{"compound": "ordered Na0.5Li0.5Si2N3", "space_group": "Cm", "method": "LDA", "remark": "doubtful: it includes the strain energy of another functional's geometry", "mixing enthalpy with respect to Cmc21 NaSi2N3 and Cmc21 LiSi2N3 [meV/atom]": 12.41}